| Crystal | Space group | Theory | Result |
|---|---|---|---|
| Li3Pt2Ge2 | No. 166 | r2SCAN meta-GGA | unscreened Drude plasma energy 6.26 eV; smallest eigenvalue of the unscreened plasma frequency tensor 3.47 eV; lowest plasmon energy 16.29 eV; plasmonic FOM (−Re ε/Im ε) at 633 nm 0.52; opaque-surface solar absorptance α_sol 37 %; T_vis of a 10 nm film 39 % |
| Pd8Zn2In | Immm | r2SCAN meta-GGA | occupation n_5p per In atom 1.9; indium 5p band centre (filled states only, Fermi level at zero) -3.64 eV |
| LaGd3V4O16 | C222 | r2SCAN meta-GGA | La-site Vzz -2.48 ×10²¹ V/m²; η of the EFG at La 0.11; absolute value of the nuclear quadrupole coupling constant of lanthanum 12.3 MHz; highest ν_NQR(La) 2.64 MHz |
| YAgTeS | No. 4 | r²SCAN+rVV10 | elastic constant C44 39.8 GPa; elastic constant C55 30.4 GPa; elastic constant C66 31.1 GPa; elastic constant C15 -2.2 GPa; elastic constant C25 2.3 GPa; elastic constant C35 -6.4 GPa |
| Rb2NaAlCl6 | No. 225 | r²SCAN+rVV10 shifted to the HSE06 gap | absorption threshold for vertical transitions at α = 10 μm⁻¹ 7.48 eV; 589 nm absorption coefficient due to k-conserving transitions 0.00 per μm; ideal PCE at 0.5 μm absorber thickness (direct transitions only) 0.0 % |
| CaLaInSn | No. 47 | r2SCAN meta-GGA | bulk modulus 47 GPa |
| Y4Nb2Zn3C3 | No. 15 | r2SCAN meta-GGA | Nb-site Vzz 3.92 ×10²¹ V/m²; η of the EFG at Nb 0.67; absolute value of the nuclear quadrupole coupling constant of niobium 30.3 MHz; highest ν_NQR(Nb) 4.87 MHz |
| Ti6Co5Pt | No. 71 | r2SCAN meta-GGA | shear modulus G 82.5 GPa; Young's modulus (Y) 213 GPa; Poisson's ratio 0.29; density ρ 7.79 g/cm³; B 169 GPa; Ranganathan–Ostoja-Starzewski anisotropy index 0.04 |
| Rb2TlSb | No. 11 | r²SCAN+rVV10 | energy separation between the two highest valence bands 0.02 eV |
| CaZnIn2 | No. 63 | r2SCAN meta-GGA | resistivity–mean free path product along the worst axis 20.1 ×10⁻¹⁶ Ω m² |
| Sr2ZnP2 | No. 36 | r²SCAN+rVV10 | effective mass of holes in the a direction 0.23 m_0; hole effective mass along b 0.97 m_0; hole effective mass along c 1.3 m_0 |
| Rb3CoAg2H9 | No. 166 | r2SCAN meta-GGA | calculated electronic band gap 0.00 eV |